DFT results

* Al diffusion along the Σ5 (210)[001] symmetric tilt grain boundary in fcc Ir: r2SCAN (remark: this method missed its lab check) ΔE for moving the solute from its most stable bulk Ir site to the segregation site (negative = downhill) -0.41 eV